{"formula": "KCaAs", "sg": "P4/nmm", "case": "(100) facet, film thickness 7.6 Å", "xc": "DFT-HSE06", "electron affinity χ [eV]": 2.5}
{"formula": "LaYCu2O4", "sg": "P-3m1", "case": "(11-20) facet, film thickness 5.5 Å", "xc": "DFT-PBEsol", "electron affinity χ [eV]": 1.8}